Q: What does r2SCAN+rVV10 give for an inhibitor layer of p-toluidine (bound by toluidine → C7H8N* + ½ H2) on bare W(110) slab (1.48 nm² cell) (remark: this method missed its lab check on layers' densities and losses)?
A: The reaction energy per added molecule from 0 to 0.7 per nm² is -3.60 eV, the reaction energy per added molecule from 0.7 to 1.3 per nm² is -3.49 eV, the reaction energy per added molecule from 1.3 to 2 per nm² is -2.05 eV and the reaction energy per added molecule from 2 to 2.7 per nm² is 0.97 eV.

Task: estimate the BEEF-vdW on rev-vdW-DF2 geometries result for an ordered monolayer of the carboxylic acid C13H26O2 (R-COOH → RCOO* + H*, R = dodecyl, H* on a surface anion) on pristine m-ZrO₂(1̄11) (remark: not checked against measurements; a small difference, which magnifies errors).
Answer: reaction energy per additional molecule as coverage goes from 2.25 to 4.51 nm⁻² (negative if favourable) -1.7 eV